DFT results

- Zr2Au2AlGa (P-4m2): hybrid DFT (HSE06) bulk modulus 129 GPa